{"formula": "Y₂BiAs", "sg": "No. 166", "xc": "DFT-r2SCAN", "formation enthalpy [eV atom⁻¹]": -1.44}
{"formula": "LiMgF₃", "sg": "No. 161", "xc": "PBE0", "formation enthalpy [eV atom⁻¹]": -3.44}
{"formula": "BaMgCo₂O₆", "sg": "No. 2", "xc": "DFT-r2SCAN", "formation enthalpy [eV atom⁻¹]": -1.87}
{"formula": "KIn(CN₂)₂", "sg": "No. 166", "xc": "DFT-r2SCAN", "formation enthalpy [eV atom⁻¹]": -0.21}
{"formula": "TiZn₂", "sg": "No. 194", "xc": "DFT-PBE", "formation enthalpy [eV atom⁻¹]": -0.20}
{"formula": "Ca3Sb2", "sg": "I-43d", "observed": "Ca3Sb2 (La2O3 type (D5_2), P-3m1): formation enthalpy -728 kJ/mol, or -1.51 eV/atom (298 K)", "xc": "DFT-r2SCAN", "formation enthalpy [eV atom⁻¹]": -1.07}
{"formula": "Zr₂Mn₂TlAl", "sg": "No. 63", "xc": "DFT-r2SCAN", "formation enthalpy [eV atom⁻¹]": -0.25}
{"formula": "FeOCl", "sg": "No. 59", "observed": "formation enthalpy -1.411 eV/atom (rhombic, 298 K)", "xc": "r2SCAN+U+rVV10", "formation enthalpy [eV atom⁻¹]": -1.42}
{"formula": "KRuO₂", "sg": "No. 12", "xc": "r2SCAN+rVV10", "formation enthalpy [eV atom⁻¹]": -1.30}
{"formula": "K₂HgCdP₂", "sg": "No. 72", "xc": "r2SCAN+rVV10", "formation enthalpy [eV atom⁻¹]": -0.36}
{"formula": "Lu₄IrAu₃", "sg": "No. 229", "xc": "DFT-r2SCAN", "formation enthalpy [eV atom⁻¹]": -0.91}
{"formula": "H₂SiO", "sg": "No. 63", "xc": "r2SCAN+D4", "formation enthalpy [eV atom⁻¹]": -1.08}
{"formula": "Lu4Ni2B3C4", "sg": "I4/mmm", "xc": "DFT-r2SCAN", "formation enthalpy [eV atom⁻¹]": -0.65}
{"formula": "CaBiO2I", "sg": "Cmcm", "xc": "DFT-PBE", "formation enthalpy [eV atom⁻¹]": -1.81}
{"formula": "HgCoMn₂Se₄", "sg": "No. 31", "xc": "DFT-r2SCAN", "formation enthalpy [eV atom⁻¹]": -0.60}
{"formula": "Lu₂CuSi₃", "sg": "No. 69", "xc": "DFT-PBE", "formation enthalpy [eV atom⁻¹]": -0.65}
{"formula": "K₂Fe₃CuAs₄", "sg": "No. 72", "xc": "r2SCAN+rVV10", "formation enthalpy [eV atom⁻¹]": -0.35}
{"formula": "Sc₂Zr₃CSb₃", "sg": "No. 193", "xc": "DFT-r2SCAN", "formation enthalpy [eV atom⁻¹]": -0.94}
{"formula": "Rh2Ga", "sg": "Pnma", "xc": "DFT-PBE", "formation enthalpy [eV atom⁻¹]": -0.44}
{"formula": "BaSnN₂", "sg": "No. 166", "xc": "DFT-r2SCAN", "formation enthalpy [eV atom⁻¹]": -0.20}
{"formula": "LiGd₂FeO₆", "sg": "No. 14", "xc": "DFT-PBE", "formation enthalpy [eV atom⁻¹]": -2.49}
{"formula": "Li₃RhGe", "sg": "No. 160", "xc": "r2SCAN+rVV10", "formation enthalpy [eV atom⁻¹]": -0.41}
{"formula": "ZnSi(OH)₆", "sg": "No. 1", "xc": "r2SCAN+rVV10", "formation enthalpy [eV atom⁻¹]": -1.55}
{"formula": "TlTaS₃", "sg": "No. 186", "xc": "DFT-HSE06", "formation enthalpy [eV atom⁻¹]": -0.84}